beta-CrPO4 in Cmcm | PBEsol (remark: not the ground state) | energy of formation: -2.17 eV per atom
MoReSe$_{4}$, 2D sheet | PBE | density of states within about 0.2 eV of the Fermi level: 0.426 states/eV per atom
AuCl in I4/mmm | optB88-vdW | volume: 21.8 Å³ per atom
AlBN2 in P-4m2, -1% biaxial strain in the (100) plane | PBE | mean electron mass: 0.42 electron masses
NbWTe4, 2D form, +3% in-plane uniaxial strain perpendicular to the shortest lattice vector | r2SCAN+rVV10 | work function: 5.11 eV
ordered Zr$_{0.5}$Ti$_{0.5}$O$_{2}$ in Cmmm, +2% uniaxial strain along [100] | rigid-ion Morse (force field) | volume: 11.7 Å³ per atom
GeBiSbSe$_{4}$ in R3m, -0.75% biaxial strain in the (0001) plane | LDA | lattice constant a: 3.807 Å | lattice constant c: 39.35 Å | density: 7.255 g/cm³ | mean distance to the nearest neighbour: 2.744 Å | shortest distance from Se to its first shell of neighbours: 2.638 Å | longest distance from Se to its first shell of neighbours: 3.004 Å
Zn2STe in R3m, -1.6% biaxial strain in the (0001) plane | PET-OMAD-S (machine-learned potential) | volume: 23.0 Å³ per atom